With HSE06, we obtain for tantalum nickel silicide (TaNi₂Si₂) in I4/mmm, tetragonal an elastic modulus C33 of 342.6 GPa, an elastic modulus C44 of 102.0 GPa, a Poisson's ratio from the Hill-averaged bulk and shear moduli of 0.314, a polycrystalline P-wave velocity of 6.078 km s⁻¹, a S-wave velocity of the polycrystalline material of 3.163 km s⁻¹ and a ΘD (elastic) of 452.9 K.
Calculations on rubidium actinium yttrium sulfide (Rb₂AcYS₄) in P2/m, monoclinic (lattice fixed to that of Rb₂AcYSe₄) with TPSSh yield a theoretical Eg of 3.46 eV.
Calculations on SnSTe in P6₃mc, hexagonal (-1% strain applied along the [11̄00] axis) with r2SCAN+D3(BJ) yield a N(E) within ~0.2 eV of EF of 0.203 states/eV per atom, a strain energy per atom of 0.501 meV/atom and a longitudinal stress in uniaxial tension (+) or compression (−) of -0.532 GPa.
With r2SCAN, we obtain for intermetallic LaZnSn₂ in P4/nmm, tetragonal (lattice fixed to that of YZnSn₂) a N(E) within ~0.2 eV of EF of 0.358 states/eV per atom.
Calculations on Zr₂N₂O in I4/mmm, tetragonal with M06-2X yield a theoretical Eg of 5.39 eV.
Calculations on ordered SrS₀.₅Te₀.₅ in R3̄m, rhombohedral (lattice fixed to that of Ba₂STe) with DD-r2SCANH yield a theoretical Eg of 3.42 eV.
With HISS, we obtain for intermetallic MnGa in Pm3̄m, cubic an average volume per atom of 17.0 Å³/atom.
With r2SCAN, we obtain for NaAgPbCdCl₆ in R3, rhombohedral a D_calc of 4.187 g/cm^3, an average nearest-neighbour interatomic distance of 2.680 angstrom, a lattice parameter a of 6.980 angstrom, a c-axis length of 18.70 angstrom, an average nearest-neighbor distance around Na (CN = 6) of 2.815 angstrom and an average nearest-neighbor distance around Ag (CN = 6) of 2.781 angstrom.
With r2SCAN+D3(BJ)-ATM, we obtain for K2ZnSiS4 in I-4 (remark: doubtful) a hole eff. mass (directional harmonic avg.) of 1.285 m₀.
With HSE06, we obtain for Ta₂NbSiC₄ in P3m1, trigonal a lowest zone-center optical phonon frequency (negative if imaginary) of 75.99 cm⁻¹.
Calculations on TiMoCu in P4/nmm with r2SCAN yield a formation energy of -0.17 eV/atom.
With mBEEF, we obtain for B5N3PAs in Imm2 (+4.5% biaxial strain in the (100) plane, other dimensions held) a strain energy per atom of 61.46 meV/atom and an average of the two in-plane principal stresses (tension taken as positive) of 24.51 GPa.
With r2SCAN, we obtain for Cs3Cl2Br in P-3m1 an average volume per atom of 44.8 Å³/atom.
Calculations on KTlI2 in R3m with r2SCAN+SOC yield an average volume per atom of 44.4 Å³/atom.
Calculations on niobium vanadium carbide (NbV₂C₂) in R3̄m, rhombohedral with OFR2 yield a N(E) within ~0.2 eV of EF of 0.511 states/eV per atom.
Calculations on NaGeO₆I in P312, trigonal with SevenNet-0 (machine-learned potential) yield an average volume per atom of 13.3 Å³/atom.